Computed values

Calculations on AlO<sub>3</sub>Si in P-31m, trigonal (-1% uniaxial strain along [1-100]) with DFT (PBEsol) (remark: doubtful) yield an electron effective mass of 1.09 m_e. Calculations on Ga<sub>4</sub>Mn in Im-3m, cubic (+3% shear strain between [110] and [001]) with DFT-LDA (remark: not the ground state) yield a magnetic moment of 0.1 μB/atom. With DFT-LDA, we obtain for CdS in P6<sub>3</sub>mc, hexagonal (started as P63mc) an energy relative to the P3m1 structure of 0.06 meV/atom. Calculations on BaSrLaNbO6 in Cm with B1WC yield an onset of strong absorption (10 per μm) of 5.284 eV, a reflectance at 589 nm of 12.35 %, a refractive index at 589 nm of 2.083, an extinction coefficient at 589 nm of 0.000, a refractive index at 193 nm of 1.995 and an extinction coefficient at 193 nm of 1.224. With DFT (PBEsol), we obtain for thortveitite-type As<sub>2</sub>Mg<sub>2</sub>O<sub>7</sub> in C2/m, monoclinic (+1% uniaxial strain along [010]) an onset of strong absorption (10 per μm) of 4.478 eV, a reflectance at 589 nm of 9.782 %, a refractive index at 589 nm of 1.910, an extinction coefficient at 589 nm of 0.000, a refractive index at 193 nm of 1.945 and an extinction coefficient at 193 nm of 0.426. Calculations on AlLaO<sub>5</sub>Ti in C2/c, monoclinic with MACE-MPA-0 (machine-learned potential) (remark: without LO-TO splitting) yield a highest zone-center phonon of 781 cm-1. With r2SCAN-L, we obtain for Mg3TaSe4 in Cmmm (remark: doubtful: it includes the strain energy of another functional's geometry) a formation energy of -0.9 eV/atom. With r2SCAN meta-GGA, we obtain for Cd<sub>3</sub>MgS<sub>6</sub>Zn<sub>2</sub> in P3m1, trigonal (-2% biaxial strain in the (11-20) plane) a theoretical smallest direct gap of 1.924 eV.